Simulation summary

Task: estimate the rev-vdW-DF2 + harmonic transition-state theory result for near-surface diffusion of O deeper into Al/Ir-terminated IrAl(110) (3 O adatoms per cell (5.9 per nm²), the least tightly bound one going from its lowest-energy adsorbed state to its lowest-energy absorbed state up to 2.15 Å deep, the rest staying on the surface) (remark: not checked against measurements; rough, as the saddle is mainly a motion of other atoms; the saddle leads to a state with another adatom moved).
Answer: log₁₀ rate constant (s⁻¹) at 200 °C -15.5, log₁₀ rate constant (s⁻¹) at 300 °C -10.5 and log₁₀ rate constant (s⁻¹) at 400 °C -7.1

Task: estimate the PBE0-D3(BJ) on r2SCAN+rVV10 geometries result for the reaction Si-O + HBr → Si-Br + H-O of one molecule with one Si-O bond in regular-density glassy SiO2 (structure created by bond switching) (for one representative 1.6 Å Si–O bond, attacked Si coordinated by 4 O, leaving O by 2 Si, Si–O–Si angle 147°) (remark: not checked against measurements; the glass is a bond-switching model).
Answer: initial-state energy (molecule next to the bond) referenced to the free gas and the bare glass -0.01 eV

Task: estimate the HSE06 on r2SCAN geometries result for a Zn atom (bonded to 4 O; 3.77 Å from the defect) at interstitial H (charge -1; as a hydroxyl; nearest metals Zn at 2.2 Å, Zn at 2.2 Å, Zn at 2.6 Å, In at 2.7 Å and In at 2.9 Å) in amorphous In-Zn oxide (In:Zn = 1:2) (remark: such values missed their lab check; a learned potential made the glass; it may ionize in a larger cell; metals trap two of the electrons, and in HSE06 such forms are almost never as stable as charge +1).
Answer: nuclear quadrupole coupling constant C_Q of ⁶⁷Zn 12.5 MHz

Task: estimate the rev-vdW-DF2 result for Al(iPr-amd)(C2H5)2 adsorbed on Al/Cu-terminated θ-CuAl2(101) (iPr-amd: N,N'-diisopropylacetamidinate).
Answer: d(Al_ads–Cu_surf), shortest 2.50 Å, shortest Al(adsorbate)–Al(surface) bond length 3.00 Å, d(C_ads–Al_surf), shortest 2.51 Å, d(N_ads–Al_surf), shortest 2.01 Å, maximum Al-C bond length within the adsorbate 2.01 Å and maximum C–C bond distance in the adsorbate 1.53 Å

Q: What does transition-state theory on RPBE with r2SCAN+rVV10's prefactor give for an isolated Au atom adsorbed at the B-type ledge of Al(111) (triangular microfacet geometry) (remark: the same calculation in r2SCAN+rVV10 missed its lab check on barriers)?
A: The hopping rate per path for step descent at 25 °C is 4.7e+09 s⁻¹, the hopping rate per path for step descent at 100 °C is 1.5e+10 s⁻¹ and the hopping rate per path for step descent at 250 °C is 5.9e+10 s⁻¹.

Q: What does r2SCAN+rVV10 give for the etch step (*O)Si(OH)3 + H2O(g) → *OH + Si(OH)4(g) (H2O breaking the last Si-O back bond; once the site has reacted with 2 H2O) on amorphous Si2N2O surface with 1.7 NH2/nm², 3.4 OH/nm² and 3.4 NH/nm² (reaction site: Si, initial bonds to O: 1.62, 1.63, 1.63 and 1.68 Å, bond broken: 1.68 Å, cell area: 1.18 nm²) (remark: one patch of a glass that a learned potential made; one site of one small amorphous model; the surface is metastable, as it has a lower form)?
A: The ΔE_ZPE, adsorbed reactant to TS is -0.08 eV, the zero-point correction to the barrier measured from the separated reactants is 0.04 eV and the ZPE correction to the reactant adsorption energy is 0.12 eV.

Q: What does rev-vdW-DF2//r2SCAN+rVV10 give for the reaction Ba(py)* + 2 F* → Ba vacancy + BaF2(py)(g) (py = pyridine) at a top Ba atom (originally bonded to 7 F) on (111) BaF2 (surface area of 1.48 nm² per cell) (remark: not checked against measurements)?
A: The ΔE_des of the etch product is 5.25 eV.

Task: estimate the RPBE//rev-vdW-DF2 result for RuCl2(CO)3* dissociation to RuCl(CO)3* + Cl* on the Ru/Si termination of CsCl-type RuSi(110), I-precovered at 4.1 nm⁻² (in-plane cell area 0.97 nm²) (remark: it binds differently on the clean surface).
Answer: transition-state destabilisation relative to the clean surface, both energies referenced to the gas (positive = less stable) 1.68 eV

Q: What does HSE06 on r2SCAN geometries give for a Ga atom (neighbours O at 1.86, 1.87 and 1.90 Å; H at 1.55 Å; nearest metal Zn at 2.96 Å; 1.55 Å from the defect) at an O vacancy holding one H (charge +1; as H on metal; the missing O was bonded to 1 In and 3 Ga; nearest metals Ga at 1.9 Å, Ga at 2.1 Å, Ga at 2.5 Å, In at 2.5 Å and Ga at 3.2 Å) in a-In–Ga–Zn–O with cation ratio In:Ga:Zn = 1:4:1 (remark: such values missed their lab check; a learned potential made the glass; the sign means little, as η is near 1)?
A: The ⁷¹Ga quadrupole coupling constant (C_Q) is 26.9 MHz and the asymmetry η_Q of the quadrupole coupling tensor is 0.90.

Task: estimate the DFT (r2SCAN) result for Re in solid solution in Ni2Si (Pnma, no. 62) (Δμ_i ≤ 0 and vacancy E_f ≥ 0 as the only bounds on the rich limits, no limits from other compounds) (remark: this method missed its lab check).
Answer: equilibrium E_a for Ni-vacancy-assisted diffusion from the ground-state site, Ni-rich 2.84 eV and activation energy for Ni-vacancy-mediated diffusion at equilibrium under Si-rich conditions, referenced to the most stable site 2.05 eV

Task: estimate the hybrid DFT (HSE06) result for an O vacancy with 2 N in place of 2 O beside it near the interface of amorphous HfO2 on amorphous SiO2 (1.2 Å into the amorphous HfO2 from interface 1) (remark: one site in one model; a metastable level; involves a charge at which two N have bonded as N2 or its anion; the defect moves or rebonds away from this site; includes a wider rearrangement of the stack; this method missed its lab check).
Answer: E(+3/+2) − E_V, with E_V of amorphous HfO2 2.56 eV and E(+2/+1) − E_V, with E_V of amorphous HfO2 3.01 eV

Task: estimate the hybrid DFT (HSE06) result for Rh_Al in alpha-Al2O3 (R-3c, no. 167) (charge +2, spin 1, about C1 symmetry, nucleus: Rh with 6 O at 1.84 to 1.98 Å, part of the defect and with the most spin) (remark: transition-metal guests' couplings missed their lab check; the orbital term is left out, and may be large).
Answer: ¹⁰³Rh isotropic hyperfine coupling constant A_iso 37.2 MHz and anisotropic ¹⁰³Rh hyperfine constant b (A∥ = a + 2b) -10.8 MHz

Task: estimate the DFT-PBEsol result for Nd-doped polar orthorhombic ZrO2 (Pca2₁) with Nd on 6.25% of cation sites and charge-compensating vacancies on 1.56% of O sites ((001) layer under equibiaxial strain of 0%, one Zr30Nd2O63 special quasi-random cell, domain-wall-free switching with interchange of spacer and polar sublayers) (remark: not checked against measurements).
Answer: energy barrier to polarisation reversal, ΔE_b 33.1 meV per formula unit, relative energy of the reversed state (initial state = 0, dopants not redistributed) 21.8 meV per formula unit and half of the polarisation reversal 2P_s along the c-axis 46.8 μC/cm²

Task: estimate the r2SCAN+rVV10 result for one N2 molecule in amorphous LaAlO3 (at one cell's lowest site, centred 2.5 Å from the nearest atom of the undisturbed glass, closest contact N to O 2.54 Å, at rest) (remark: a learned potential made the glass).
Answer: maximum guest harmonic frequency in the frozen-host approximation 2460 cm^-1, harmonic wavenumber ν̃ of the 2nd highest guest mode in a rigid glass matrix 250 cm^-1, 3rd highest harmonic normal-mode frequency of the gas species with the glass network fixed 210 cm^-1, ω_harm of the guest (4th highest mode, fixed host) 190 cm^-1, ω_harm of the guest (5th highest mode, fixed host) 170 cm^-1 and ω_harm of the guest (6th highest mode, fixed host) 110 cm^-1

Q: What does LC-ωPBE-D3(BJ)/SMD//B3LYP-D4 give for the aqueous cleavage of the Si-O bond of Si(CH2CH2CF3)(OH)2-OSiH3 (a cluster model of a low-k film or a silane's monolayer) by OH⁻ (3 further explicit waters, etchant at 1 mol/L, associative path) (remark: this method missed its lab check)?
A: The Gibbs free energy barrier at 25 °C (largest rise from the reactants or any preceding minimum) is 53.7 kJ/mol and the decadic logarithm of the Eyring–Polanyi rate per bond in s⁻¹ at 25 °C with etchant at 1 mol dm⁻³ is 3.4.

Q: What does ωB97X-D3(BJ) give for the gas-phase protolysis RuCp2 + PH3 → Ru(PH2)Cp + CpH?
A: The length of the reacting Ru–C bond in the first reactant is 2.17 Å, the Ru-C Mayer BO (reacting bond, reactant 1) is 2.44, the Hirshfeld partial charge on the Ru atom of the first reactant is 0.30 e, the second reactant's reacting H–P bond length is 1.42 Å and the Mayer bond order of the reacting H-P bond in the second reactant is 0.98.

Task: estimate the ωB97M-V/SMD//B3LYP-D4 result for Al(OH)2(H2O)-NHAl(OH)2(H2O)(aq) (initial state, bond at the dash not yet attacked).
Answer: Al-N WBO (bond to leaving group) 0.43, q_IAO(central Al) 1.55 e, IAO-derived partial atomic charge on the N being displaced -1.07 e, highest occupied MO energy -10.821 eV and energy of the lowest unoccupied molecular orbital (which may be diffuse) 0.446 eV

Task: estimate the RPBE//r2SCAN+rVV10 result for the etch step (*Ge)2GeBr2 + HBr(g) → (*Ge)GeBr3 + *GeH (HBr breaking the Ge-Ge back bond; once the site has reacted with 1 HBr) on Br-terminated Ge(100)-(2×1) (one Br per dimer atom) (simulation cell of 1.28 nm²) (remark: r2SCAN+rVV10 missed its lab check on barriers; a higher saddle may lie on the way; includes the strain of a crowded layer).
Answer: energy barrier from the adsorbed reactants to the transition state 1.97 eV, energy of the transition state with respect to the infinitely separated reactants 2.03 eV, backward barrier 1.32 eV and overall E_a (max. rise from any state to a later state) 2.03 eV

Q: What does r2SCAN+rVV10 give for one Kr atom in Al3O3N in non-crystalline form (energetically preferred site in one glass model, centered 2.11 Å from the nearest atom of the unperturbed network, closest approach Kr–O at 2.55 Å) (remark: not checked against measurements; a learned potential made the glass)?
A: The incorporation energy E_inc (free-gas reference, negative means bound) is 2.80 eV and the vibrational zero-point contribution to the solution energy E_sol is 0.03 eV.

Task: estimate the PBE0-D3(BJ) on r2SCAN+rVV10 geometries result for the reaction Si-O + HBr → Si-Br + H-O of one molecule with one Si-O bond in amorphous Si40O70 (SiOₓ, x = 1.75) (one site picked for a low-lying product, d(Si–O) = 1.64 Å, ∠Si–O–Si = 128°, attacked Si bound to 4 O, leaving O to 2 Si) (remark: the glass is a bond-switching model; a higher saddle may lie on the way).
Answer: calculated zone-centre energy gap of the cell at the reaction's saddle point 6.66 eV

Q: What does hybrid DFT (HSE06) give for Pt_Nb in zeta-Nb2O5 (remark: spin-orbit coupling matters here, and is left out; less sure for a partly filled d or f shell; a charge may not be stable; the host's gap is unsure)?
A: The transition level ε(2+/1+) measured from the VBM is 0.88 eV, the transition level ε(2+/1+) measured down from the CBM is 3.21 eV, the transition level ε(1+/0) measured from the VBM is 0.88 eV and the transition level ε(1+/0) measured down from the CBM is 3.20 eV.

Task: estimate the DFT (r2SCAN) result for Sb migration by the vacancy mechanism in NiAl (Pm-3m) (on Al's site, paired with a vacancy of Al, rich limits set by the pure elements or spontaneous vacancies, ignoring other compounds) (remark: this method missed its lab check; an upper bound; diffusion in real samples may be far faster).
Answer: diffusion activation energy at the equilibrium vacancy concentration under Ni-rich conditions 2.64 eV and diffusion activation energy at the equilibrium vacancy concentration under Al-rich conditions 3.70 eV

Q: What does HSE06 band edges on the r2SCAN+rVV10 line-up give for a short-circuited Pt(001)/KNbO3(001)/Pt(001) capacitor with a tetragonal P4mm film (16 cation layers, NbO2-terminated bottom and KO-terminated top, fcc Pt strained to match the film, abrupt interfaces, single domain, polarization up after spontaneous reversal from down) (remark: this method missed its lab check; a band edge is near the Fermi level in r2SCAN+rVV10, so carriers may spill into the film)?
A: The electron barrier Φ_e at the interface with negative bound polarization charge is 0.26 eV, the φ_Bn at the interface where P points from the film into the electrode is 0.34 eV, the hole SBH at the interface on the tail side of the polarization vector is 2.65 eV and the p-type Schottky barrier with polarisation pointing towards the interface is 2.58 eV.

Q: What does DFT-PBEsol give for cleavage along the (01-12) plane of Co (P63/mmc, no. 194) (interlayer spacing 0.97 Å at the cleavage plane)?
A: The largest magnetic moment on any atom after rigid separation by 0.15 Å is 1.68 μB, the largest magnetic moment on any atom after rigid separation by 0.3 Å is 1.73 μB, the largest magnetic moment on any atom after rigid separation by 0.45 Å is 1.76 μB, the largest magnetic moment on any atom after rigid separation by 0.6 Å is 1.79 μB, the largest magnetic moment on any atom after rigid separation by 0.8 Å is 1.82 μB and the largest magnetic moment on any atom after rigid separation by 1.05 Å is 1.85 μB.

Q: What does rev-vdW-DF2 give for the sublimation 1/2 Hf2(C6H15NSi)2(NMe2)4(s) → HfC10H27N3Si(g) (C6H15NSi has SMILES CC[Si]([N-2])(CC)CC) (hypothetical molecular crystal, P21/c, primitive cell containing 2 f.u., structure prototype: the Ti analog) (remark: this method missed its lab check on differences between like compounds; probably too high, as the crystal has no thermal expansion or disorder)?
A: The ΔS_sub(298 K, 1 bar) is 255 J/(mol K).

Task: estimate the LAK on r2SCAN geometries result for an O atom (bonded to 1 In and 3 Zn; 3.92 Å from the defect) at an O vacancy with one H 4.6 Å away (charge -1; as H on metal; the missing O was bonded to 3 In and 1 Zn; the metals nearest to the vacant site are In at 1.7 Å, In at 2.3 Å, In at 2.5 Å, In at 2.5 Å and Zn at 3.5 Å) in In-Zn-O in the amorphous phase (In:Zn at. ratio 1:1) (remark: such values missed their lab check; a learned potential made the glass; it may ionize in a larger cell; metals trap two of the electrons, and in HSE06 such forms are almost never as stable as charge +1; the sign means little, as η is near 1).
Answer: electric quadrupole coupling constant C_Q of the O-17 nucleus -2.38 MHz

Task: estimate the transition-state theory on rev-vdW-DF2//r2SCAN+rVV10 result for the reaction SiH3* → SiH2* + H* (decomposition of an adsorbed fragment; the group's H moves to a surface P atom that is three or more bonds from its site, and its Si atom bonds to a surface In atom that is two bonds from its site) at two bonded surface atoms (In-SiH3 and P-H) on InP (110) surface, otherwise clean (A = 1.47 nm² per surface cell) (remark: r2SCAN+rVV10 missed its lab check on barriers).
Answer: log10 of the rate constant in s⁻¹ at 400 °C 3.1, log10 of the rate constant in s⁻¹ at 550 °C 4.8 and log10 of the rate constant in s⁻¹ at 700 °C 5.9

Task: estimate the r2SCAN+rVV10 result for the reaction Zn(C2H5)2(g) → ZnC2H5* + C2H5* (dissociative adsorption; ZnC2H5 goes to the As atom and C2H5 to the Ga atom) at the two atoms of one dimer (bare Ga and bare As) on (001)-oriented GaAs with a clean c(4×4)α surface (at the center dimer of a dimer block, 1.28 nm² supercell).
Answer: zero-point energy correction to the adsorption energy before reaction 0.01 eV and zero-point vibrational contribution to the energy of reaction, with the separated reactants as the zero of energy and the product as the final state 0.02 eV

Task: estimate the r2SCAN with HSE06 band edges result for F_P in AlInP2 (P-4m2, no. 115) (remark: a charge may not be stable).
Answer: minimum stable charge q_min -2 e

Task: estimate the DFT-PBEsol result for the band of the bend of CH bonded to two C and Ru (mixed with the C-C stretch of CH bonded to two C and Ru; the highest in wavenumber of 6 such; 2 modes per cell) at the reacting site before the step C5H5* → C5H4* + H* (earlier: Cp is adsorbed alone) on bare Ru(0001) (1.0 nm² cell) (remark: not checked against measurements).
Answer: integrated IR absorption intensity per cell, polarised along the surface normal 0.0 km/mol

Task: estimate the DFT (r2SCAN) result for an O atom (bonded to 3 Ga; 3.24 Å from the defect) at an O vacancy with one H 2.8 Å away (charge -1; as H on metal; the missing O was bonded to 2 Ga and 1 Zn; the metals nearest to the vacant site are Ga at 1.5 Å, Zn at 1.9 Å, Ga at 2.1 Å, Zn at 3.3 Å and Ga at 3.4 Å) in Ga-Zn-O in the amorphous phase (Ga:Zn at. ratio 1:1) (remark: not checked against measurements; a learned potential made the glass; metals trap two of the electrons; without the cell's charged background, about 0.2 eV higher per unit of positive charge; with the core hole its sign may differ).
Answer: O 1s binding energy shift in the initial-state approximation, relative to the O mean in the pristine film 0.10 eV and ΔE_B(O 1s, initial state) with respect to the same site in the defect-free cell -0.15 eV

Task: estimate the DFT (r2SCAN) result for an excess fluorine atom in a-Cu50Ta50 (most stable position in a single cell, tantalum neighbors at 2.14, 2.17, 2.24 and 2.53 Å) (remark: a learned potential made the glass).
Answer: Bader effective charge of F -0.84 e, estimated fluorine partial volume v_F 8.0 Å³ and max. displacement u_max of the host atoms (reached by Ta) 0.54 Å